{"formula": "amorphous InGaZnO4 of low density (5.53 g/cm³)", "case": "In atom (bonded to 5 O at 2.06 to 2.32 Å), defect-free, quenched sample 5", "xc": "LAK on r2SCAN geometries", "remark": "such values missed their lab check, which had only other elements; a learned potential made the glass", "quadrupole coupling C_Q of ¹¹⁵In [MHz]": 231}